First-principles data

Calculations on Ge (P-3m1) with PBEsol yield a cell length a of 4.007 angstrom and a c lattice constant of 6.606 angstrom. With r2SCAN+SOC, we obtain for the (110) face of AgCuIn₄ (Cmme, #67) (9.4 Å film) a D(E) averaged from about 0.2 eV below to about 0.2 eV above EF of 0.397 states/eV per atom. With WC, we obtain for the (001) surface of rock-salt ZrN (Fm-3m) (6.8 Å film) a work function of 2.2 eV. In experiments on ZrN (Fm-3m), the work function is 3.9 eV. Calculations on Fe₂TeSe₃ (Pm, #6) with PET-OMat-S (machine-learned potential) yield an E_f of -0.3 eV/atom. Calculations on V_Te (q = 0) (site 2 of 4) in a sheet of Sb₄AsTe₄Br (20-atom cell, from the pure elements) with PBEsol yield a formation energy of 1.4 eV. Calculations on the (110) face of tetragonal AgGaS₂ (8.2 Å film) with PBE0@PBE yield an electron affinity χ of 3.7 eV. With PET-OMat-S+D3(BJ) (machine-learned potential), we obtain for the (010) face of MgZn₃O₄ (Amm2, #38) (4.0 Å film) a γ_surf of 2.8 J/m2. With PBE+D3(BJ), we obtain for a sheet of HfSnS₂Se₂ (C2/m, #12) (2 layers) a D(E) averaged from about 0.2 eV below to about 0.2 eV above EF of 0.159 states/eV per atom. With PBE, we obtain for HfMoN₂ (P6̄m2, #187) a D(E) averaged from about 0.2 eV below to about 0.2 eV above EF of 0.425 states/eV per atom and an average Fermi velocity of 4.785 10⁵ m/s. With PBEsol, we obtain for rhombohedral BaTiO3 (R3m) a cell length a of 5.635 angstrom, a c lattice constant of 6.923 angstrom, a crystallographic density Dx of 6.102 g/cm^3, a mean NN distance of 2.063 angstrom and an average nearest-neighbor distance around Ba (CN = 12) of 2.822 angstrom. Experiment gives it a = 5.656, c = 6.951 Å (rhombohedral, hexagonal axes). Experiment gives BaTiO3 (phase not stated) a density of 6.017 g/cm³ (annealed commercial powder, X-ray diffraction). With HSE06, we obtain for a sheet of ZrSnS₂Se₂ (Pm, #6) (2 layers) (remark: doubtful) an ionization energy of 6.6 eV. Calculations on P_O in RuO₂ (P4₂/mnm, #136) (1 in 16) with PBEsol yield a D(E) averaged from about 0.4 eV below to about 0.4 eV above EF of 0.656 states/eV per atom. With optB88-vdW, we obtain for W₂Mo₂SeSTe₆ (Cm, #8) a cell volume per atom of 26 Å^3/atom. Calculations on the (110) face of MoCoSi (F4̄3m, #216) (7.8 Å film) with r2SCAN yield a net spin moment of 0.0 Bohr magnetons per atom. With PBEsol, we obtain for WNi₄ (I4/m, #87) a D(E) averaged from about 0.2 eV below to about 0.2 eV above EF of 0.906 states/eV per atom. Calculations on the (11-20) surface of HfNb2 (P-3m1) (9.4 Å film) with PBE yield a D(E) averaged from about 0.2 eV below to about 0.2 eV above EF of 1.396 states/eV per atom. Calculations on potassium incorporated on the rubidium sublattice in Rb2ZnNiCl6 (P-3) (1 in every 6 substituted) with PBEsol (remark: doubtful) yield a calculated largest Eg near the Fermi energy of 1.905 eV. Calculations on the (110) face of Fe₂PtPd (Pmmm, #47) (8.7 Å film) with LDA (remark: doubtful) yield a spin polarization near the Fermi level of -55.42 %. Calculations on the (0001) face of hexagonal close-packed Y (16.7 Å film) with LDA yield a work function of 2.7 eV. As measured, Y (hcp, P63/mmc) has a work function of 3.1 eV (polycrystal). Calculations on Te_Se (q = 0) (site 5 of 5) in Ga₆TeSe₅ (Cm, #8) (36-atom cell) with PBE+D3(BJ) yield a calculated largest Eg near the Fermi energy of 0.680 eV and a calculated HOMO-LUMO gap of 0.680 eV. Calculations on Sr₂ZrRuO₆ (I4/m, #87) with revPBE yield a calculated band gap Eg of 0.0 eV. Calculations on N_C in a sheet of C (1 in 32) with r2SCAN+rVV10 (remark: doubtful: the moment doesn't fit the electron count, so bands are partly filled on this k-mesh) yield a net spin magnetic moment per cell of 0.556 μ_B and a maximum local spin moment of 0.071 μ_B. Calculations on MnFe₅ (P2/m, #10) with MEAM (force field) yield a cell volume per atom of 12 Å^3/atom. Calculations on InGaSeTe (R3m, #160) with PBE+D3(BJ) yield a bulk modulus B0 of 27 GPa.